First-principles data

crystal; system; theory; remark; nuclear quadrupole coupling constant C_Q of ⁷¹Ga [MHz]
low-density a-InGaZnO4 (ρ = 5.24 g/cm³); Ga atom (bonded to 4 O at 1.82 to 1.86 Å), non-defective cell, melt-quench realization 2; r2SCAN with semicore states; "such values missed their lab check; a learned potential made the glass"; 10.0
Ga2O3 with an amorphous structure; "Ga atom (bonded to 5 O; 3.90 Å from the defect) at an O vacancy (charge 0; the missing O was bonded to 3 Ga; nearest metals Ga at 1.1 Å, Ga at 1.7 Å, Ga at 2.6 Å, Ga at 3.1 Å and Ga at 3.5 Å)"; HSE06 on r2SCAN geometries; "such values missed their lab check; a learned potential made the glass"; 11.3